First-principles data

tetragonal (P42/nmc) ZrO2 with uncompensated O vacancies on 6.25% of the O sites, fully relaxed Zr32O60 supercell by HSE06 on r2SCAN+rVV10 geometries (remark: the same calculation in r2SCAN+rVV10 missed its lab check) => energy relative to the polar o-phase (Pca2_1) 8.4 meV per formula unit